* Au at the Σ5 (001) twist grain boundary in bcc Mo, substituting on the most compressed Mo site, one solute atom per 0.99 nm²: r²SCAN (remark: this method missed its lab check) segregation energy from substitutional solution in bulk molybdenum (negative when the solute is bound) -0.79 eV